DFT results

With DD-PBE0 on HSE06 geometries, we obtain for Fe on Ga's site in wurtzite GaN (P63mc) (charge 0, spin 5/2, about C3v symmetry, nucleus: Ga with 4 N at 1.94 to 1.95 Å, 3.19 Å from the atom with the most spin, mean of 6 alike) (remark: the isotropic part lacks core polarization) an isotropic ⁶⁹Ga hyperfine coupling a of 7.01 MHz and an axial ⁶⁹Ga hyperfine coupling b (A∥ = a + 2b) of 0.99 MHz.